{"compound": "Ca2Rh3AlSi4", "space_group": "P-4m2", "system": "neutral Ca interstitial, 30-atom cell, from the pure elements", "method": "PBEsol", "formation energy [eV]": 3.04}
{"compound": "Mg₁₁AuZn₂Ga₂ intermetallic", "space_group": "P1", "system": "close pair", "method": "HSE06", "remark": "doubtful: it includes the strain energy of another functional's geometry", "interaction energy of the pair (negative for attraction) [eV]": -0.195}
{"compound": "K2Ni3Se4", "space_group": "Fddd", "system": "(010) surface, 10.4 Å film", "method": "PBEsol", "work function [eV]": 3.99}
{"compound": "NiCuAl₃ intermetallic", "space_group": "P3m1", "method": "PBEsol", "density of states within about 0.4 eV of the Fermi level [states/eV per atom]": 0.204}
{"compound": "ZrTiVN₄ (zirconium titanium vanadium nitride)", "space_group": "Cmc2₁", "method": "GFN1-xTB (tight binding)", "remark": "doubtful: it relaxed to a cell whose proportions differ from the given one's by over 8%", "volume [Å³/atom]": 8.7}
{"compound": "Ba₂SiS₄", "space_group": "P2₁/m", "method": "HSE06", "theoretical widest gap near the Fermi level [eV]": 4.173, "theoretical gap between filled and empty levels [eV]": 4.173}
{"compound": "rhombohedral Bi", "space_group": "R3̄m", "method": "LDA", "remark": "doubtful", "density of states within about 0.4 eV of the Fermi level [states/eV per atom]": 0.197}
{"compound": "CaPt3P", "space_group": "I4mm", "system": "neutral Ca interstitial, 25-atom cell, from the pure elements", "method": "TM", "remark": "doubtful: it includes the strain energy of another functional's geometry", "formation energy [eV]": 2.63}